We ran r²SCAN+U on Ba2NiIrO6 (space group Fm-3m) and found that its magnetic moment is 0.00 μB per atom.
We ran PBEsol on half-Heusler ZrPdSn and found that its magnetic moment is 0.00 μB per atom.
We ran r²SCAN on LiZnGe (space group P-6m2) and found that its magnetic moment is 0.00 μB per atom.
When KCrO2 (space group R-3m) is calculated with r²SCAN+U+rVV10, the magnetic moment is 0.00 μB per atom.
We ran r²SCAN+rVV10 on HfZrCl8 (space group P2) and found that its magnetic moment is 0.00 μB per atom.
We ran HSE06 on LiInP2O7 (space group P21) and found that its magnetic moment is 0.00 μB per atom.
When U3O8 (space group C2/m) is calculated with r²SCAN+U, the magnetic moment is 0.00 μB per atom.
We ran r²SCAN+U+rVV10 on Cs2MnF5 (space group Cmc21) (remark: the magnetic order is undecided) and found that its magnetic moment is 0.50 μB per atom.
We ran r²SCAN on NbV2 (space group Fd-3m) and found that its magnetic moment is 0.00 μB per atom.
When Pa2ZnAs4 (space group I-42d) is calculated with r²SCAN, the magnetic moment is 0.00 μB per atom.
We ran vdW-DF-cx on CdGaS2Cl (space group P3m1) and found that its magnetic moment is 0.00 μB per atom.
We ran r²SCAN on Y2O2S (space group Pnma) and found that its magnetic moment is 0.00 μB per atom.
When CsRbO (space group R-3m) is calculated with r²SCAN, the magnetic moment is 0.00 μB per atom.
We ran r²SCAN+rVV10 on CrNbVO6 (space group C2) and found that its magnetic moment is 0.00 μB per atom.
We ran PBE on thortveitite-type In2Si2O7 and found that its magnetic moment is 0.00 μB per atom.
We ran r²SCAN+rVV10 on 1T-PtS2 and found that its magnetic moment is 0.00 μB per atom.